HfZrFe4 (space group F-43m) by r²SCAN+SOC => spin magnetization 0.96 T
TlSnSbO6 (space group P42nm) by r2SCAN meta-GGA => m* of holes parallel to the (001) plane 1.7 m_0, mh* along c 3.0 m_0
C₁₀H₁₂Br₈MnN₆ (space group P-1, triclinic) by r²SCAN+rVV10 => mean atoms-in-molecules (AIM) charge on Mn 1.27 e, mean atoms-in-molecules (AIM) charge on C 0.45 e, mean atoms-in-molecules (AIM) charge on N -1.31 e, mean atoms-in-molecules (AIM) charge on H 0.42 e, mean atoms-in-molecules (AIM) charge on Br -0.37 e
Sr₆Au₅P (space group Immm, orthorhombic) by r2SCAN meta-GGA => width of the hyperbolic frequency range 0.00 eV, interband ε2 averaged over 800–2500 nm 21